Computed values

A-type lanthanum sesquioxide, Si-O pair (Si_La–O_i), charge +2, spin 1/2, about Cs symmetry, nucleus: La with 7 O at 2.33 to 2.69 Å, 3.55 Å from the atom with the most spin / HSE (remark: the isotropic part lacks core polarization) / eigenvalue of the ¹³⁹La hyperfine interaction tensor with the smallest absolute value 12.7 MHz / intermediate-magnitude principal value of the ¹³⁹La hyperfine tensor 12.8 MHz / principal ¹³⁹La hyperfine coupling of largest magnitude 45.4 MHz